Computed values

* LaCa4Te5 (#87): r2SCAN variation of reflectance R with polarisation at 633 nm 1 points, imaginary part of the interband dielectric function averaged over 800–2500 nm 1.4, mean absorption cross section per unit volume of a small sphere in water at wavelengths from 700 to 1350 nm 6.2 μm² per μm³, mean absorption cross section per unit volume of a small sphere in water at wavelengths from 400 to 700 nm 1.8 μm² per μm³
* Ni2SrGe (#194): r2SCAN+rVV10, from the optical spectrum Drude plasma frequency 5.38 eV
* In4Ca (#12): r2SCAN+rVV10 ΔHf -0.3 eV per atom
* Ni5Fe7 (#65): r2SCAN V/N 11 Å³ per atom
* Ga3RhY4 (#25): r2SCAN V/N 23 Å³ per atom
* TiZrC (#12): phonons alone in r2SCAN, at 300 K electron λ_mfp (300 K, r2SCAN, any SOC correction applied) 4.5 nm, resistivity due to electron-phonon scattering at 300 K 36.30 μΩ-cm
* NiInSb (F-43m): LDA ΔHf -0.2 eV per atom
* Hf2Sc3N4 (#12): r2SCAN density 7.89 g/cm^3, energy above the convex hull of competing phases 74 meV/atom, cohesive energy 6.77 eV per atom, electronic DOS g(EF) 0.31 per eV per atom
* InMg2CuSe4 (#8): r2SCAN+rVV10 density 4.49 g/cm^3, energy above the convex hull of competing phases 42 meV/atom, cohesive energy 3.61 eV per atom
* YMn3Al4O12 (Im-3): r2SCAN+U largest local moment 3.37 μ_B, magnetization 0.00 T, magnetic energy difference ΔE = E_other − EFM (lowest-energy other order) -12 meV per magnetic atom
* GaInCu2S4 (#121): Boltzmann equation in r2SCAN r2SCAN coherence fraction κC/(κP + κC) at 300 K 1.52 %, lattice thermal conductivity anisotropy ratio κ_max/κ_min at 300 K (BTE, r2SCAN) 1.23, lattice thermal conductivity along the least conductive direction at 300 K (BTE, r2SCAN) 7.17 W/m-K, average frequency-normalised phonon broadening at 300 K at the r2SCAN level 2.2 %, average lattice thermal conductivity at 300 K from the Boltzmann transport equation with r2SCAN 8.26 W/m-K
* SnHgCu2SeS3 (#8), temperature: 300, mass of: Hg, mass: 112.4: Boltzmann equation in r2SCAN, with Hg's mass set to 112.4 (remark: without scattering by electrons) κl,b (300 K, BTE, r2SCAN, mass substitution on one element) 2.79 W/m-K, r²SCAN Boltzmann transport lattice thermal conductivity κ_lat along c at 300 K with an artificial mass for one element 2.25 W/m-K
* Sn2Ti (#70): r2SCAN with the coupling to phonons γ (r2SCAN) 8.72 mJ/(mol K²)
* Hf2AcN3 (#71): r2SCAN a* minus b* in the CIE L*a*b* colour space -12.7
* rankinite (tricalcium disilicate): r2SCAN shear modulus G 48 GPa, Young's modulus E 123 GPa
* Ba2P6O17 (#4): r2SCAN+rVV10 ΔHf -2.6 eV per atom